First-principles data

* K2ReH9 (P-62m): r2SCAN meta-GGA maximum thickness-extensional electromechanical coupling k_t² 1.1 %, maximum longitudinal piezoelectric strain coefficient 8.4 pC/N, maximum longitudinal piezoelectric stress coefficient 0.15 C m⁻², largest thin-film transverse piezoelectric coefficient e31,f 0.22 C m⁻², maximum longitudinal piezoelectric voltage coefficient 135.0 mV m/N, highest thin-film figure of merit for energy harvesting (e31,f²/ε) 0.8 GPa
* TiGeO4 (No. 18): r2SCAN meta-GGA maximum thickness-extensional electromechanical coupling k_t² 0.5 %, maximum longitudinal piezoelectric strain coefficient 3.3 pC/N, maximum longitudinal piezoelectric stress coefficient 0.69 C m⁻², largest thin-film transverse piezoelectric coefficient e31,f 1.14 C m⁻², maximum longitudinal piezoelectric voltage coefficient 12.3 mV m/N, highest thin-film figure of merit for energy harvesting (e31,f²/ε) 4.7 GPa